{"compound": "HZO", "space_group": "Pc", "system": "lanthanum–titanium complex (La_Hf–Ti_Hf), polar orthorhombic phase, Hf and Zr in alternate (001) planes, charge 0, spin 1/2, about C1 symmetry, nucleus: Zr with 7 O at 2.03 to 2.29 Å, 2.26 Å from the atom with the most spin", "method": "PBEsol on HSE06 geometries", "remark": "not checked against measurements; a lower, rearranged state exists", "quadrupole coupling eQVzz/h of ⁹¹Zr [MHz]": -30.1}
{"compound": "a-InGaO (In:Ga = 1:2)", "system": "O atom (bonded to 2 In and 1 Ga; 3.89 Å from the defect) at an O vacancy (charge 0; the missing O was bonded to 3 Ga; nearest metals Ga at 1.5 Å, In at 2.2 Å, Ga at 2.8 Å, Ga at 2.9 Å and Ga at 3.4 Å)", "method": "r²SCAN", "remark": "such values missed their lab check; a learned potential made the glass", "quadrupole coupling C_Q of ¹⁷O [MHz]": 5.93, "field-gradient asymmetry η": 0.20}
{"compound": "tungsten diselenide", "space_group": "P63/mmc", "system": "2H polytype, pure shear stress on the (10-10) plane in the [-12-10] direction", "method": "r²SCAN+rVV10", "volume change (at 21% shear strain) [%]": 1.5, "volume change (at 24.5% shear strain) [%]": 1.4}
{"compound": "elementary step CH3CCHC* → CH2CCHC* + H* on the Al/Cu-terminated θ-CuAl2(101) surface", "method": "RPBE//rev-vdW-DF2", "remark": "not checked against measurements", "reaction energy (each species adsorbed separately) [eV]": 0.85}
{"compound": "InAlP2", "space_group": "P-4m2", "system": "platinum substituting for aluminum", "method": "r²SCAN", "distance from the Pt atom to its nearest neighbour, P (charge +2) [Å]": 2.31, "displacement of the Pt atom from the lattice site (charge +2) [Å]": 0.09, "distance from the Pt atom to its nearest neighbour, P (charge 0) [Å]": 2.33, "displacement of the Pt atom from the lattice site (charge 0) [Å]": 0.17, "distance from the Pt atom to its nearest neighbour, P (charge -2) [Å]": 2.35, "displacement of the Pt atom from the lattice site (charge -2) [Å]": 0.01}
{"compound": "surface-hydroxylated (0001) α-Al2O3 (areal density of bridging OH = 15.3 nm⁻²)", "system": "C atom (in C4H10AlO3; bonded to 3 H and C) of the adsorbed product of the step O-AlEt2* + O3 → O-AlEt(CH2CH2-OOOH)* (earlier: AlEt3 monomer binds at O-H and loses Et as C2H6), surface concentration Γ = 0.73 nm⁻²", "method": "r²SCAN+rVV10", "remark": "the product may have lower forms", "shortest bond length C-H [Å]": 1.09, "longest bond length C-H [Å]": 1.10, "bond length C-C [Å]": 1.54, "height above the adsorbate-free surface's top heavy atom [Å]": 3.1}
{"compound": "a-GaZnO (Ga:Zn = 5:1)", "system": "O atom (bonded to 2 Ga and 1 Zn; 3.49 Å from the defect) at an O vacancy (charge 0; the missing O was bonded to 2 Ga and 1 Zn; nearest metals Ga at 1.2 Å, Ga at 1.6 Å, Zn at 2.5 Å, Ga at 3.1 Å and Ga at 3.3 Å)", "method": "r²SCAN", "remark": "not checked against measurements; a learned potential made the glass; with the core hole its sign may differ", "initial-state O 1s binding-energy shift (relative to its element's mean in the defect-free film) [eV]": -0.03, "initial-state O 1s binding-energy shift (relative to the same atom without the defect) [eV]": 0.14}
{"compound": "α-cristobalite SiO2(101) surface with 4.9 single silanol groups/nm²", "system": "reaction O-H* + Si(OEt)4 + H2O → O-Si(OEt)3* + EtOH + H2O (first ligand exchange), 1.63 nm² surface cell", "method": "HSE06-D3(BJ)//r²SCAN+rVV10", "computed gap of the thin slab with its surface states (before the step) [eV]": 7.75, "highest occupied level of the slab (before the step, relative to vacuum) [eV]": -9.20, "lowest unoccupied level of the slab (before the step, relative to vacuum) [eV]": -1.44, "computed gap of the thin slab with its surface states (at the transition state) [eV]": 6.10, "computed gap of the thin slab with its surface states (after the step, with any gaseous product gone) [eV]": 7.15, "highest occupied level of the slab (after the step, with any gaseous product gone, relative to vacuum) [eV]": -7.93}